formula & space group & theory & result \\
\hline
AlO$_{2}$SY & P4mm, No. 99 & PBEsol & arithmetic mean of the Voigt and Reuss shear moduli 68.55 GPa; E$_{VRH}$ 173.9 GPa; C$_{11}$ 247.8 GPa; C$_{12}$ 111.0 GPa \\
Se$_{2}$TeZn$_{3}$ & F222, No. 22 & r2SCAN & arithmetic mean of the Voigt and Reuss shear moduli 28.67 GPa; E$_{VRH}$ 74.16 GPa; C$_{11}$ 105.9 GPa; C$_{12}$ 26.60 GPa; C$_{13}$ 47.77 GPa; C$_{33}$ 82.84 GPa \\
Nb2Mo2CN3 & P2/m & PET-MAD-S 1.6 (machine-learned potential) & arithmetic mean of the Voigt and Reuss shear moduli 156.5 GPa; E$_{VRH}$ 394.7 GPa; Poisson's ratio ν$_{H}$ in the Hill approximation 0.261; longitudinal sound velocity v$_{l}$ (polycrystalline) 7.511 km/s; transverse sound velocity v$_{t}$ of the polycrystalline aggregate 4.273 km/s; Debye temperature from elastic constants 646.8 K \\
HfMn$_{4}$Ti$_{6}$Zr & I4/mmm, No. 139 & PET-OMat-S (machine-learned potential) & arithmetic mean of the Voigt and Reuss shear moduli 37.71 GPa; E$_{VRH}$ 102.7 GPa; maximum zone-centre vibrational frequency of the computational cell 310.5 cm^-1; ΔH$_{mix}$ relative to ZrTi$_{3}$Mn$_{2}$ (P4/mmm) and HfTi$_{3}$Mn$_{2}$ (P4/mmm) 0.346 meV atom⁻¹; Poisson's ratio ν$_{H}$ in the Hill approximation 0.362; longitudinal sound velocity v$_{l}$ (polycrystalline) 5.005 km/s \\
Hf$_{4}$PdSbTi$_{2}$ & Pm, No. 6 & PET-OMat-S (machine-learned potential) & arithmetic mean of the Voigt and Reuss shear moduli 49.83 GPa; E$_{VRH}$ 130.4 GPa; maximum zone-centre vibrational frequency of the computational cell 271.4 cm^-1; ΔH$_{mix}$ relative to Ti$_{6}$PdSb (Pm$\bar{3}$) and Hf$_{6}$PdSb (Pm$\bar{3}$) 17.69 meV atom⁻¹; Poisson's ratio ν$_{H}$ in the Hill approximation 0.308; longitudinal sound velocity v$_{l}$ (polycrystalline) 4.046 km/s \\
Al$_{5}$CuNiRu$_{3}$ & Pm, No. 6 & PET-OMat-S (machine-learned potential) & arithmetic mean of the Voigt and Reuss shear moduli 96.25 GPa; E$_{VRH}$ 242.7 GPa; maximum zone-centre vibrational frequency of the computational cell 415.9 cm^-1; ΔH$_{mix}$ relative to Ru$_{3}$Ni$_{2}$Al$_{5}$ (P2/m) and Ru$_{3}$Cu$_{2}$Al$_{5}$ (P2/m) -2.557 meV atom⁻¹; Poisson's ratio ν$_{H}$ in the Hill approximation 0.261; longitudinal sound velocity v$_{l}$ (polycrystalline) 6.495 km/s \\
AgAl$_{2}$Co & Fm$\bar{3}$m, No. 225 & PET-OMat-S (machine-learned potential) & arithmetic mean of the Voigt and Reuss shear moduli 39.71 GPa; E$_{VRH}$ 108.0 GPa; C$_{11}$ 151.4 GPa; C$_{12}$ 118.0 GPa; C$_{44}$ 70.00 GPa; Poisson's ratio ν$_{H}$ in the Hill approximation 0.360 \\
NPtScTi$_{2}$ & I4/mcm, No. 140 & PET-OMAD-S (machine-learned potential) & arithmetic mean of the Voigt and Reuss shear moduli 95.71 GPa; E$_{VRH}$ 243.0 GPa; C$_{11}$ 315.8 GPa; C$_{12}$ 97.28 GPa; C$_{13}$ 116.3 GPa; C$_{33}$ 290.1 GPa \\
Cu$_{4}$GeSiTe$_{6}$ & Cm, No. 8 & PET-MAD-S 1.6 (machine-learned potential) & arithmetic mean of the Voigt and Reuss shear moduli 23.18 GPa; E$_{VRH}$ 60.93 GPa; maximum zone-centre vibrational frequency of the computational cell 337.2 cm^-1; ΔH$_{mix}$ relative to Cu$_{2}$GeTe$_{3}$ (Imm2) and Cu$_{2}$SiTe$_{3}$ (Imm2) -0.887 meV atom⁻¹; Poisson's ratio ν$_{H}$ in the Hill approximation 0.314; longitudinal sound velocity v$_{l}$ (polycrystalline) 3.825 km/s \\
Pb3STeSe & C2/m & MACE-MPA-0 (machine-learned potential) & arithmetic mean of the Voigt and Reuss shear moduli 20.22 GPa; E$_{VRH}$ 51.87 GPa; maximum zone-centre vibrational frequency of the computational cell 215.9 cm^-1; ΔH$_{mix}$ relative to Pb$_{3}$STe$_{2}$ (P$\bar{3}$m1) and Pb$_{3}$SSe$_{2}$ (P$\bar{3}$m1) 13.49 meV atom⁻¹; Poisson's ratio ν$_{H}$ in the Hill approximation 0.282; longitudinal sound velocity v$_{l}$ (polycrystalline) 2.946 km/s \\
IrPdCuGa & F-43m & PET-OMat-S (machine-learned potential) & arithmetic mean of the Voigt and Reuss shear moduli 62.98 GPa; E$_{VRH}$ 170.3 GPa; C$_{11}$ 233.1 GPa; C$_{12}$ 171.6 GPa; C$_{44}$ 101.3 GPa; Poisson's ratio ν$_{H}$ in the Hill approximation 0.352 \\
tetragonal SnHgTl$_2$Te$_4$ & I$\bar{4}$2m, no. 121 & PBEsol & arithmetic mean of the Voigt and Reuss shear moduli 13.96 GPa; E$_{VRH}$ 35.59 GPa; C$_{11}$ 37.99 GPa; C$_{12}$ 18.65 GPa; C$_{13}$ 18.19 GPa; C$_{33}$ 54.12 GPa \\
Al$_{6}$Co$_{6}$Li$_{6}$Nb$_{4}$TaV & P1, No. 1 & r2SCAN & arithmetic mean of the Voigt and Reuss shear moduli 88.77 GPa; E$_{VRH}$ 219.2 GPa; ΔH$_{mix}$ relative to Li$_{3}$TaNb$_{2}$Co$_{3}$Al$_{3}$ (Cc) and Li$_{3}$Nb$_{2}$VCo$_{3}$Al$_{3}$ (Cc) 1.061 meV atom⁻¹; Poisson's ratio ν$_{H}$ in the Hill approximation 0.234; longitudinal sound velocity v$_{l}$ (polycrystalline) 6.480 km/s; transverse sound velocity v$_{t}$ of the polycrystalline aggregate 3.817 km/s \\
STe$_{5}$Zn$_{6}$ & P31m, No. 157 & Stillinger-Weber (force field) & arithmetic mean of the Voigt and Reuss shear moduli 25.11 GPa; E$_{VRH}$ 66.88 GPa; maximum zone-centre vibrational frequency of the computational cell 413.2 cm^-1; ΔH$_{mix}$ relative to ZnTe (P63mc) and ZnS (P63mc) 13.40 meV atom⁻¹; Poisson's ratio ν$_{H}$ in the Hill approximation 0.332; longitudinal sound velocity v$_{l}$ (polycrystalline) 4.262 km/s \\
CoH$_{6}$LiNa$_{2}$ & P$\bar{3}$m1, No. 164 & MACE-MPA-0 (machine-learned potential) & arithmetic mean of the Voigt and Reuss shear moduli 16.18 GPa; E$_{VRH}$ 41.47 GPa; C$_{11}$ 62.74 GPa; C$_{12}$ 19.87 GPa; C$_{13}$ 6.20 GPa; C$_{33}$ 96.54 GPa \\
Ta2CoAl3 & P63/mmc & PET-OMat-S (machine-learned potential) & arithmetic mean of the Voigt and Reuss shear moduli 109.6 GPa; E$_{VRH}$ 268.7 GPa; C$_{11}$ 295.3 GPa; C$_{12}$ 77.90 GPa; C$_{13}$ 105.7 GPa; C$_{33}$ 305.0 GPa \\
PbSnTa$_{2}$Ti$_{4}$ & C2, No. 5 & SevenNet-0 (machine-learned potential) & arithmetic mean of the Voigt and Reuss shear moduli 30.41 GPa; E$_{VRH}$ 84.32 GPa; maximum zone-centre vibrational frequency of the computational cell 189.9 cm^-1; ΔH$_{mix}$ relative to Ti$_{6}$SnPb (F4132) and Ta$_{6}$SnPb (F4132) 11.60 meV atom⁻¹; Poisson's ratio ν$_{H}$ in the Hill approximation 0.386; longitudinal sound velocity v$_{l}$ (polycrystalline) 4.086 km/s \\
CsKMg2SbAs & Imm2 & PET-MAD-S 1.6 (machine-learned potential) & arithmetic mean of the Voigt and Reuss shear moduli 14.40 GPa; E$_{VRH}$ 34.73 GPa; maximum zone-centre vibrational frequency of the computational cell 300.7 cm^-1; ΔH$_{mix}$ relative to CsKMg$_{2}$Sb$_{2}$ (P4mm) and CsKMg$_{2}$As$_{2}$ (P4mm) 9.065 meV atom⁻¹; Poisson's ratio ν$_{H}$ in the Hill approximation 0.206; longitudinal sound velocity v$_{l}$ (polycrystalline) 3.294 km/s \\
AgSTeY & Cmm2, No. 35 & PET-OMat-S (machine-learned potential) & arithmetic mean of the Voigt and Reuss shear moduli 17.01 GPa; E$_{VRH}$ 45.79 GPa; maximum zone-centre vibrational frequency of the computational cell 280.2 cm^-1; ΔH$_{mix}$ relative to YAgS$_{2}$ (P$\bar{4}$21m) and YAgTe$_{2}$ (P$\bar{4}$21m) 35.37 meV atom⁻¹; Poisson's ratio ν$_{H}$ in the Hill approximation 0.346; longitudinal sound velocity v$_{l}$ (polycrystalline) 3.533 km/s \\
GaS & C2/m, No. 12 & r2SCAN+D3(BJ) & arithmetic mean of the Voigt and Reuss shear moduli 25.25 GPa; E$_{VRH}$ 62.50 GPa \\
ZnAlAsSe & R3m & MACE-MPA-0 (machine-learned potential) & arithmetic mean of the Voigt and Reuss shear moduli 32.23 GPa; E$_{VRH}$ 83.71 GPa; C$_{11}$ 115.4 GPa; C$_{12}$ 49.51 GPa; C$_{13}$ 39.43 GPa; C$_{33}$ 136.6 GPa \\
CoO$_{4}$V & C2/m, No. 12 & PBEsol & arithmetic mean of the Voigt and Reuss shear moduli 85.06 GPa; E$_{VRH}$ 222.8 GPa; Poisson's ratio ν$_{H}$ in the Hill approximation 0.309; longitudinal sound velocity v$_{l}$ (polycrystalline) 8.179 km/s; transverse sound velocity v$_{t}$ of the polycrystalline aggregate 4.296 km/s \\
C$_{4}$Ge$_{3}$Si$_{5}$Sn$_{2}$ & Cm, No. 8 & PET-OMat-S (machine-learned potential) & arithmetic mean of the Voigt and Reuss shear moduli 61.15 GPa; E$_{VRH}$ 154.8 GPa; Poisson's ratio ν$_{H}$ in the Hill approximation 0.265; H$_{V}$ (empirical estimate) 9.233 GPa \\
MgCd2Hg2Se5 & I-4m2 & PBEsol & arithmetic mean of the Voigt and Reuss shear moduli 14.73 GPa; E$_{VRH}$ 40.31 GPa; C$_{11}$ 76.10 GPa; C$_{12}$ 32.51 GPa; C$_{13}$ 45.23 GPa; C$_{33}$ 59.68 GPa \\